a shorted capacitor of polar (Pca21) Hf0.5Zr0.5O2 (001) between W(110) electrodes, 8 cation planes thick, ordered alloy, bcc W strained to fit the film, abrupt single-domain model, polarization counted from cubic fluorite, with 1/2 N added for each outermost cation at its top interface, polarized toward the top interface by LDA on r2SCAN+rVV10 geometries (remark: not checked against measurements) -> change in the top electron barrier on going from the stoichiometric to the off-stoichiometric interface -0.05 eV
reaction Ru(cymene)(chd)* + O* → Ru(cyclo[CH2CHCHCHCHCH])(cymene)* + OH* on Ru(10-15) precovered with 5.9 O per nm², 1.69 nm² cell, chd: 1,3-cyclohexadiene, cymene: p-cymene by harmonic transition-state theory on r2SCAN+rVV10//rev-vdW-DF2 (remark: the same calculation in rev-vdW-DF2 missed its lab check on clean surfaces' barriers; the layer rearranges into a higher form than its reference, and a lower one may exist; an adsorbate's ring lies on the surface, and has nearly left its metal; an adsorbed state may be short-lived; it may split as it lands; the barrier may be far too high, as the path may not begin at the reactant's lowest pose; the search may have missed a lower arrangement of the layer; may be too fast, as any rise to the separated fragments isn't counted) -> log10(kf/s⁻¹) at 200 °C, per site at unit coverages -0.7, log10(kf/s⁻¹) at 300 °C, per site at unit coverages 1.7, log10(kf/s⁻¹) at 400 °C, per site at unit coverages 3.4
Cl-covered Si0.5Ge0.5(100)(2×1) (two Cl per dimer, one on each atom), one impact of a neutral 25 eV Xe atom, normal incidence, aimed 0.1 Å from the highest Si atom, on a line passing 0.64 Å from an Cl 1.9 Å above the top and 0.10 Å from an Si at the top, slab at 0 K, depths below the host's highest atom, negative above it by r2SCAN molecular dynamics (remark: one trajectory, not a mean) -> projectile dNN (t = 63.2 fs) 2.87 Å, projectile dNN (t = 82.7 fs) 3.01 Å, projectile dNN (t = 210.9 fs) 3.09 Å, projectile dNN (t = 336.9 fs) 3.57 Å, projectile dNN (t = 456.9 fs) 3.33 Å, projectile dNN (t = 612.9 fs) 4.25 Å
a-In-Zn-O (cation ratio In:Zn = 1:2), Zn atom (bonded to 4 O; 2.64 Å from the defect) at interstitial H (charge -1; as a hydroxyl; nearest metals Zn at 2.4 Å, In at 2.5 Å, Zn at 2.6 Å, In at 2.7 Å and Zn at 2.7 Å) by r2SCAN (remark: such values missed their lab check; a learned potential made the glass; it may ionize in a larger cell; metals trap two of the electrons, and in HSE06 such forms are almost never as stable as charge +1) -> C_Q(⁶⁷Zn) -17.1 MHz, quadrupolar asymmetry 0.77
TiSi2 (space group Fddd), self-supporting film (orientation (111), thickness 1.24 nm), a the shortest and c the longest lattice parameter, 20-atomic-layer film, Si-terminated top and bottom by a cut 0.28 Å above the next Si layer, F coverage of 4.4 atoms/nm² as an ordered layer on the top face, temperature 300 K, transport direction [1-10] by r2SCAN (remark: not checked against measurements) -> width-normalised ballistic conductance for a chemical potential shift of -0.2 eV 6.87 G₀/nm, width-normalised ballistic conductance for a chemical potential shift of -0.1 eV 6.93 G₀/nm, width-normalised ballistic conductance for a chemical potential shift of +0.1 eV 6.31 G₀/nm, width-normalised ballistic conductance for a chemical potential shift of +0.2 eV 5.83 G₀/nm
a-Ga-Zn-O (cation ratio Ga:Zn = 1:1), O atom (bonded to 2 Ga and 1 Zn; 2.92 Å from the defect) at an O vacancy (charge 0; the missing O was bonded to 2 Ga and 2 Zn; nearest metals Ga at 1.2 Å, Ga at 1.6 Å, Zn at 2.4 Å, Zn at 2.4 Å and Zn at 3.4 Å) by r2SCAN (remark: such values missed their lab check; a learned potential made the glass) -> ¹⁷O C_Q 5.24 MHz, quadrupolar asymmetry 0.72
hydroxylated rutile SnO2(110) (OH_t 4.7 nm⁻², OH_br 4.7 nm⁻²), C atom (in C4H10Ga; bonded to 2 H, C and Ga; one of 2 alike) of the adsorbed product of the step O-H* + GaEt3 → O-GaEt2* + C2H6, coverage = 0.78/nm2 by HSE06 ΔSCF on r2SCAN+rVV10 geometries (remark: not checked against measurements; the product may have lower forms) -> core-level binding-energy shift of C 1s with respect to C bonded to 2 H, C and Ga in GaEt3 vapor -0.82 eV
monolayer of MoS2, then modified (S replaced by 2 O: 2.9 per nm²), recoil ejection of O from the surface, topmost O, bonded to 1 surface Mo atom, initial velocity along the outward normal, 1.40 nm² supercell, T = 0 K by RPBE on r2SCAN geometries (remark: not checked against measurements) -> vertical dissociation energy for removing a neutral oxygen atom at fixed geometry 6.40 eV